DFT results

a collision-limit estimate on PBE0-D3(BJ) gives the gas-phase reaction S(NEtMe)2 → S(NEtMe) + NEtMe (remark: not checked against measurements) a log10 of an upper bound on the high-pressure rate constant in s⁻¹ (200 °C) of -0.1, a log10 of an upper bound on the high-pressure rate constant in s⁻¹ (300 °C) of 3.5 and a log10 of an upper bound on the high-pressure rate constant in s⁻¹ (400 °C) of 6.0. a collision-limit estimate on PBE0-D3(BJ) predicts that the gas-phase reaction Ag(iPrCp) → Ag + iPrCp (remark: not checked against measurements) has a log10 of an upper bound on the high-pressure rate constant in s⁻¹ (200 °C) of 1.9, a log10 of an upper bound on the high-pressure rate constant in s⁻¹ (300 °C) of 4.5 and a log10 of an upper bound on the high-pressure rate constant in s⁻¹ (400 °C) of 6.4. a collision-limit estimate on PBE0-D3(BJ) predicts that the gas-phase reaction BiMeCl2 → BiCl2 + Me (remark: not checked against measurements) has a log10 of an upper bound on the high-pressure rate constant in s⁻¹ (200 °C) of -5.0, a log10 of an upper bound on the high-pressure rate constant in s⁻¹ (300 °C) of -1.0 and a log10 of an upper bound on the high-pressure rate constant in s⁻¹ (400 °C) of 1.7. a collision-limit estimate on ωB97M-V//PBE0-D3(BJ) predicts that the gas-phase reaction GeMe3(Me-amd) → GeMe3 + Me-amd (Me-amd: N,N'-dimethylacetamidinato) (remark: not checked against measurements; unsure, as CCSD(T) disagrees) has a log10 of an upper bound on the high-pressure rate constant in s⁻¹ (200 °C) of -16.3, a log10 of an upper bound on the high-pressure rate constant in s⁻¹ (300 °C) of -9.9 and a log10 of an upper bound on the high-pressure rate constant in s⁻¹ (400 °C) of -5.4. a collision-limit estimate on ωB97M(2)//PBE0-D3(BJ) predicts that the gas-phase reaction FeCpCl(CO)2 → FeCpCl(CO) + CO (remark: not checked against measurements; far from the other functionals; a ground state's spin is unsure) has a log10 of an upper bound on the high-pressure rate constant in s⁻¹ (200 °C) of -5.5, a log10 of an upper bound on the high-pressure rate constant in s⁻¹ (300 °C) of -1.3 and a log10 of an upper bound on the high-pressure rate constant in s⁻¹ (400 °C) of 1.8. a collision-limit estimate on ωB97M(2)//PBE0-D3(BJ) gives the gas-phase reaction AlEt2Cl → AlEt2 + Cl (remark: not checked against measurements) a log10 of an upper bound on the high-pressure rate constant in s⁻¹ (200 °C) of -39.9, a log10 of an upper bound on the high-pressure rate constant in s⁻¹ (300 °C) of -30.0 and a log10 of an upper bound on the high-pressure rate constant in s⁻¹ (400 °C) of -23.1. a collision-limit estimate on CCSD(T)//PBE0-D3(BJ) predicts that the gas-phase reaction As(nPr)3 → As(nPr)2 + nPr (remark: not checked against measurements) has a log10 of an upper bound on the high-pressure rate constant in s⁻¹ (200 °C) of -8.7, a log10 of an upper bound on the high-pressure rate constant in s⁻¹ (300 °C) of -3.5 and a log10 of an upper bound on the high-pressure rate constant in s⁻¹ (400 °C) of 0.1. a collision-limit estimate on PBE0-D3(BJ) predicts that the gas-phase reaction TaF4(NCO) → TaF4 + NCO (remark: not checked against measurements) has a log10 of an upper bound on the high-pressure rate constant in s⁻¹ (200 °C) of -29.4, a log10 of an upper bound on the high-pressure rate constant in s⁻¹ (300 °C) of -21.0 and a log10 of an upper bound on the high-pressure rate constant in s⁻¹ (400 °C) of -15.0. a collision-limit estimate on r2SCAN-D4//PBE0-D3(BJ) gives the gas-phase reaction ZnMe(Me-amd) → ZnMe + Me-amd (Me-amd: N,N'-dimethylacetamidinato) (remark: not checked against measurements) a log10 of an upper bound on the high-pressure rate constant in s⁻¹ (200 °C) of -18.9, a log10 of an upper bound on the high-pressure rate constant in s⁻¹ (300 °C) of -12.4 and a log10 of an upper bound on the high-pressure rate constant in s⁻¹ (400 °C) of -7.8. a collision-limit estimate on ωB97M-V//PBE0-D3(BJ) predicts that the gas-phase reaction GaFCl2 → GaFCl + Cl (remark: not checked against measurements) has a log10 of an upper bound on the high-pressure rate constant in s⁻¹ (200 °C) of -27.0, a log10 of an upper bound on the high-pressure rate constant in s⁻¹ (300 °C) of -19.3 and a log10 of an upper bound on the high-pressure rate constant in s⁻¹ (400 °C) of -13.9. a collision-limit estimate on ωB97M(2)//PBE0-D3(BJ) predicts that the gas-phase reaction BH2(iPr) → BH2 + iPr (remark: not checked against measurements) has a log10 of an upper bound on the high-pressure rate constant in s⁻¹ (200 °C) of -26.9, a log10 of an upper bound on the high-pressure rate constant in s⁻¹ (300 °C) of -18.9 and a log10 of an upper bound on the high-pressure rate constant in s⁻¹ (400 °C) of -13.3. a collision-limit estimate on CCSD(T)//PBE0-D3(BJ) gives the gas-phase reaction WF5(SH) → WF5 + SH (remark: not checked against measurements) a log10 of an upper bound on the high-pressure rate constant in s⁻¹ (200 °C) of -6.9, a log10 of an upper bound on the high-pressure rate constant in s⁻¹ (300 °C) of -2.5 and a log10 of an upper bound on the high-pressure rate constant in s⁻¹ (400 °C) of 0.5. a collision-limit estimate on r2SCAN-D4//PBE0-D3(BJ) gives the gas-phase reaction WCl5(SH) → WCl5 + SH (remark: not checked against measurements; spin-orbit coupling is treated only roughly) a log10 of an upper bound on the high-pressure rate constant in s⁻¹ (200 °C) of 0.0, a log10 of an upper bound on the high-pressure rate constant in s⁻¹ (300 °C) of 3.1 and a log10 of an upper bound on the high-pressure rate constant in s⁻¹ (400 °C) of 5.2. a collision-limit estimate on r2SCAN-D4//PBE0-D3(BJ) predicts that the gas-phase reaction Lu(OMe)3 → Lu(OMe)2 + OMe (remark: not checked against measurements) has a log10 of an upper bound on the high-pressure rate constant in s⁻¹ (200 °C) of -29.0, a log10 of an upper bound on the high-pressure rate constant in s⁻¹ (300 °C) of -20.8 and a log10 of an upper bound on the high-pressure rate constant in s⁻¹ (400 °C) of -15.1. a collision-limit estimate on ωB97M-V//PBE0-D3(BJ) gives the gas-phase reaction PtMe2(PMe3)2 → PtMe(PMe3)2 + Me (remark: not checked against measurements) a log10 of an upper bound on the high-pressure rate constant in s⁻¹ (200 °C) of -11.5, a log10 of an upper bound on the high-pressure rate constant in s⁻¹ (300 °C) of -6.1 and a log10 of an upper bound on the high-pressure rate constant in s⁻¹ (400 °C) of -2.3. a collision-limit estimate on ωB97M-V//PBE0-D3(BJ) predicts that the gas-phase reaction NiCl2(NH3) → NiCl2 + NH3 (remark: not checked against measurements) has a log10 of an upper bound on the high-pressure rate constant in s⁻¹ (200 °C) of 3.5, a log10 of an upper bound on the high-pressure rate constant in s⁻¹ (300 °C) of 5.7 and a log10 of an upper bound on the high-pressure rate constant in s⁻¹ (400 °C) of 7.3.